PBEsol gives the (103) surface of Sc3P2S (Immm) an electron work function of 3.56 eV.
r²SCAN predicts that the (101) surface of RuO2 (P42/mnm) has an electron work function of 5.31 eV. In experiments on RuO2 (P42/mnm), the work function is 4.9 eV.
r²SCAN predicts that Sn6CuNd2(1 5 0) (Cmmm) has an electron work function of 3.74 eV.
r2SCAN+rVV10 gives Rh3HfB(2 2 1) (Pm-3m) an electron work function of 4.57 eV.
r²SCAN gives Nb3O(10-10) (R-3c) an electron work function of 3.55 eV.
r²SCAN predicts that Au2Pd7Ta3(1 1 8) (I4/mmm) has an electron work function of 4.69 eV.
r²SCAN predicts that Th3CaN4(0001) (P6_3/mmc) has an electron work function of 3.01 eV.
r²SCAN gives Fe5Ti(3 3 1) (Cmmm) an electron work function of 3.92 eV.
r²SCAN predicts that the (10-12) surface of MnFeGe (P-3m1) has an electron work function of 4.43 eV.
r²SCAN predicts that Ti2HfGe(1 1 1) (Cmcm) has an electron work function of 4.11 eV.
LDA gives Ti6Ge5(0 0 1) (Ibam) an electron work function of 3.83 eV.
r²SCAN predicts that the (103) surface of UCo2Si2 (I4/mmm) has an electron work function of 4.00 eV.
r²SCAN predicts that NiMnAs(1 1 2) (Pnma) has an electron work function of 4.44 eV.
r²SCAN gives the (201) surface of Mg4In5Ga (P-1) an electron work function of 3.82 eV.
r2SCAN+rVV10 predicts that 1T-CrTe2(0001) has an electron work function of 5.57 eV.
r²SCAN gives TaHfSe(0 0 1) (P4/nmm) an electron work function of 4.01 eV.
r2SCAN+rVV10 gives Cr4CaC4(1 0 0) (I4/m) an electron work function of 2.73 eV.
r²SCAN gives o-RuMoP(2 1 0) an electron work function of 4.55 eV.
r²SCAN gives the (10-10) surface of BaPd5 (P6/mmm) an electron work function of 2.80 eV.
r²SCAN predicts that the (112) surface of ErCu2Ge2 (I4/mmm) has an electron work function of 4.43 eV.
r2SCAN+rVV10 predicts that SnNi2(11-20) (P6_3/mmc) (nonmagnetic calculation) has an electron work function of 4.71 eV.
r²SCAN predicts that VTi5C3(1 0 -1) (C2/m) has an electron work function of 3.48 eV.
r²SCAN predicts that BeCo(1 1 0) (Pm-3m) has an electron work function of 4.91 eV.
r²SCAN predicts that GaWTi2(1 0 2) (P4/mmm) has an electron work function of 4.64 eV.
PBEsol gives the (10-1) surface of La6As5Se (C2/m) an electron work function of 3.31 eV.
r²SCAN predicts that Sc3N2(0001) (R-3m) has an electron work function of 3.67 eV.
r²SCAN predicts that Rh3Si4(0 1 1) (Pnma) has an electron work function of 4.75 eV.
r2SCAN+rVV10 gives Al2Fe3Ge(10-11) (P6_3/mmc) an electron work function of 4.22 eV.
r²SCAN gives Zn3Y2(0 1 3) (Immm) an electron work function of 3.54 eV.
r²SCAN predicts that Ni4Si(1 2 1) (I4/m) (nonmagnetic calculation) has an electron work function of 5.13 eV.
PBEsol predicts that the (0001) surface of Zr5NiSn3 (P63/mcm) (no spin) has an electron work function of 3.59 eV.
r²SCAN gives PdBaAs2(1 1 1) (Cmcm) an electron work function of 3.77 eV.